Calculated properties

With r2SCAN on r2SCAN+rVV10 geometries, we obtain for a Cl atom (in ClSi; bonded to Si) of reacted SiH3Cl (split into ClSi (on Ir and O), 2 × H (on Ir) and OH (with O from the slab, with no bond to the surface)) on Ir(111) with one fcc-bound O atom per four top-layer Ir atoms (2×2 periodicity) (θ = 0.98 nm⁻²) (remark: other products may be lower) a ground-state QTAIM charge of Cl of -0.72 e, a Bader atomic charge q(Cl) in the core-hole final state, hole charge counted of -0.01 e and a number of electrons gained by the adsorbate on core-hole formation from Bader analysis, which overestimates the charge transfer of 0.59. With transition-state theory with Eckart tunneling on ωB97M-V//ωB97X-D3(BJ), we obtain for the gas-phase addition Nb((CH3)3CN)(N(CH3)2)3 + H2 → NbH((CH3)3CNH)(N(CH3)2)3 (remark: not checked against measurements; may be far slower at low pressure) a log10 of the ratio of reaction rate to collision rate at 100 °C in the high-pressure limit of -21.1, a log10 of the ratio of reaction rate to collision rate at 200 °C in the high-pressure limit of -17.5, a log10 of the ratio of reaction rate to collision rate at 300 °C in the high-pressure limit of -15.0 and a log10 of the ratio of reaction rate to collision rate at 400 °C in the high-pressure limit of -13.3.